First-principles data

| crystal | symmetry | functional | result | observed |
|---|---|---|---|---|
| ordered K1.5Na0.5S | P-4m2 | r2SCAN meta-GGA | volumetric mass density 1.80 g cm⁻³; energy relative to competing phases 52 meV/atom | - |
| PbHgF6 | P312 | r2SCAN meta-GGA | volumetric mass density 6.75 g cm⁻³; energy relative to competing phases -9 meV/atom; atomisation energy per atom 2.97 eV atom⁻¹ | - |
| TlAlCrF7 | Cmcm | r2SCAN+rVV10 | volumetric mass density 4.93 g cm⁻³; atomisation energy per atom 4.81 eV atom⁻¹ | - |
| SrP2N4 | P6322 | r2SCAN meta-GGA | volumetric mass density 3.93 g cm⁻³; atomisation energy per atom 4.96 eV atom⁻¹ | - |
| MgRuSi | P4/nmm | r2SCAN meta-GGA | volumetric mass density 5.10 g cm⁻³; atomisation energy per atom 4.73 eV atom⁻¹; DOS(EF) 0.392 per eV per atom | - |
| Ca2Hg3Tl3 | Pn-3m | r2SCAN meta-GGA | volumetric mass density 10.21 g cm⁻³; energy relative to competing phases 44 meV/atom; DOS(EF) 0.44 per eV per atom | - |
| spinel Ag2MoO4 | - | DFT (PBE) | volumetric mass density 5.94 g cm⁻³; energy relative to competing phases 6 meV/atom; atomisation energy per atom 4.58 eV atom⁻¹ | density = 6.18 g/cm³ (cubic, 298 K) |
| HfOS | P213 | r2SCAN meta-GGA | volumetric mass density 8.21 g cm⁻³; energy relative to competing phases -4 meV/atom; atomisation energy per atom 6.86 eV atom⁻¹ | - |